Within r2SCAN+rVV10, AmOBr (P4/nmm) (at 600 K) is found to have a median speed of the phonons responsible for heat conduction along the easiest heat-flow direction of 1.6 km/s and a median lifetime of heat-carrying phonons along the direction of highest thermal conductivity of 4.9 ps. Within r2SCAN+rVV10, triclinic arsenic dioxide (AsO2) (P-1) (for T = 600 K) is found to have a median phonon group velocity (heat-carrying modes, minimum-κ direction) of 1.4 km/s and a median phonon lifetime (heat-carrying modes, minimum-κ direction) of 8.5 ps. monoclinic TeSe2 (C2) (for T = 300 K) was studied in r2SCAN+rVV10, where its median phonon group velocity (heat-carrying modes, minimum-κ direction) equals 0.95 km/s and its median phonon lifetime (heat-carrying modes, minimum-κ direction) equals 9.6 ps. Within r2SCAN+rVV10, monoclinic Zn4P6S18 (C2/m) (for T = 300 K) is found to have a median phonon group velocity (heat-carrying modes, minimum-κ direction) of 1.2 km/s and a median phonon lifetime (heat-carrying modes, minimum-κ direction) of 16 ps. trigonal PtCaTeO6 (P312) (for T = 300 K) was studied in r2SCAN, where its median phonon group velocity (heat-carrying modes, minimum-κ direction) equals 1.6 km/s and its median phonon lifetime (heat-carrying modes, minimum-κ direction) equals 20 ps. Within r2SCAN+rVV10, GePS (Pnna) (at 600 K) is found to have a median speed of the phonons responsible for heat conduction along the easiest heat-flow direction of 2.5 km/s and a median lifetime of heat-carrying phonons along the direction of highest thermal conductivity of 10 ps. Within r2SCAN, BaPdO2 (Cmcm) (at 300 K) is found to have a median speed of the phonons responsible for heat conduction along the easiest heat-flow direction of 2.6 km/s and a median lifetime of heat-carrying phonons along the direction of highest thermal conductivity of 3.9 ps. rhombohedral magnesium thioaluminate (MgAl2S4) (R-3m) (for T = 600 K) was studied in r2SCAN+rVV10, where its median phonon group velocity (heat-carrying modes, minimum-κ direction) equals 2.3 km/s and its median phonon lifetime (heat-carrying modes, minimum-κ direction) equals 120 ps. monoclinic IrAgF5 (C2/c) (for T = 300 K) was studied in r2SCAN, where its median speed of the phonons responsible for heat conduction along the easiest heat-flow direction equals 1.6 km/s and its median lifetime of heat-carrying phonons along the direction of highest thermal conductivity equals 0.81 ps. Within r2SCAN, monoclinic V5KSe8 (Cm) (for T = 300 K) is found to have a median phonon group velocity (heat-carrying modes, minimum-κ direction) of 1.5 km/s and a median phonon lifetime (heat-carrying modes, minimum-κ direction) of 13 ps. Within r2SCAN+rVV10, orthorhombic CdCs2Te2 (Ibam) (for T = 300 K) is found to have a median phonon group velocity (heat-carrying modes, minimum-κ direction) of 0.85 km/s and a median phonon lifetime (heat-carrying modes, minimum-κ direction) of 6.0 ps. Within r2SCAN+rVV10, hexagonal ordered W0.5Mo0.5Te2 (P-6m2) (for T = 600 K) is found to have a median phonon group velocity (heat-carrying modes, minimum-κ direction) of 1.2 km/s and a median phonon lifetime (heat-carrying modes, minimum-κ direction) of 65 ps.